Simulation summary

At the GGA-PBEsol level, a 2D form of bismuth sulfide (both in-plane lattice constants changed by +1.2%) shows an electron affinity of 5.5 eV.
At the HSE06@PBE level, a sheet of In2PBr shows an electron affinity of 5.2 eV.
According to r²SCAN, a 2D form of W4S3O5 (remark: doubtful) has an electron affinity of 4.0 eV.
At the GGA-PBEsol level, a 2D form of Hf2ZrTi2S10 (uniaxial ΔL/L0 = +1% along the in-plane direction orthogonal to a shortest lattice vector) shows an electron affinity of 5.6 eV.
At the HSE level, a 2D form of ScBiSe2Te (remark: doubtful) shows an electron affinity of 4.5 eV.
At the GGA-PBEsol level, a 2D form of InGaSSe (remark: doubtful) shows an electron affinity of 4.4 eV.
At the GGA-PBEsol level, a sheet of ZrTiSn2S8 (+0.75% biaxial strain in its plane) shows an electron affinity of 5.8 eV.
According to GGA-PBE, a 2D form of cadmium iodide has an electron affinity of 3.7 eV.
At the r²SCAN level, a 2D form of germanium telluride shows an electron affinity of 3.3 eV.
At the r²SCAN level, a sheet of Bi3GaSe3Te3 (on the lattice of Bi3SbSe3Te3) shows an electron affinity of 5.0 eV.
At the LDA level, a 2D form of Ga4N3Cl3 (remark: doubtful) shows an electron affinity of 4.5 eV.
At the GGA-PBEsol level, a sheet of PdSe2 shows an electron affinity of 4.0 eV.
According to GGA-PBE, a 2D form of SnPtSe2S2 (both in-plane lattice constants changed by +4.5%) has an electron affinity of 4.8 eV.
According to r2SCAN+D4, a 2D form of Sb2AsPS8 has an electron affinity of 4.6 eV.
At the GGA-PBE level, a 2D form of WMoS4 shows an electron affinity of 4.2 eV.
At the HSE level, a 2D form of lead iodide shows an electron affinity of 3.8 eV.
According to LDA, a sheet of MoS2 (-1.6% uniaxial strain in its plane, at right angles to a shortest lattice vector) has an electron affinity of 4.1 eV.
According to PBE0@PBE, a 2D form of arsenic telluride has an electron affinity of 3.9 eV.
According to GGA-PBEsol, a 2D form of W2MoS4Se2 (both in-plane lattice constants changed by -1.5%) (remark: doubtful) has an electron affinity of 4.1 eV.
At the GGA-PBE level, a sheet of Hf3SnS8 shows an electron affinity of 6.5 eV.
At the rSCAN level, a 2D form of chromium thiophosphate shows an electron affinity of 4.9 eV.
According to GGA-PBEsol, a 2D form of ScInSb2Se6 (remark: doubtful) has an electron affinity of 4.7 eV.
At the GGA-PBEsol level, a 2D form of mercuric iodide shows an electron affinity of 4.2 eV.
At the SCAN level, a 2D form of SnGeSb4Te8 (both in-plane lattice constants changed by +1%) shows an electron affinity of 4.3 eV.